crystal & case & theory & remark & ionisation energy [eV] \\
\hline
Sb4Se3Te3 & sheet, -1.5% biaxial strain in its plane & rSCAN & - & 5.1 \\
YCl3 & sheet, +1.5% biaxial strain in its plane & DFT (PBEsol) & - & 8.4 \\
BiPS3 & sheet & PBE+D3(BJ) & - & 5.6 \\
OZn & nanosheet & DFT (r2SCAN) & - & 4.2 \\
Ga2Te2ClI & sheet, +3% biaxial strain in its plane & rSCAN & doubtful & 6.6 \\
Br₂NiO₂Ti & nanosheet & DFT (PBE) & doubtful & 6.0 \\
Al₂GaIn₃Se₆ & nanosheet, uniaxial strain ε_xx = +2.25%, x ∥ shortest lattice vector & DFT (LDA) & doubtful & 6.3 \\
ordered In₀.₅Ga₀.₅Se & nanosheet, uniaxial strain ε_xx = +2%, x ∥ shortest lattice vector & HSE06@PBE & doubtful & 6.4 \\